Simulation summary

1. a free-standing (-111) film of 5 cation layers cut from monoclinic (P21/c) HfO2, 2×1 cell, bare: r²SCAN+rVV10 (remark: not checked against measurements) interlayer spacing between cation layers 1 and 2 (numbered from the surface, averaged over both faces) 3.150 Å, interlayer spacing between cation layers 2 and 3 (numbered from the surface, averaged over both faces) 3.140 Å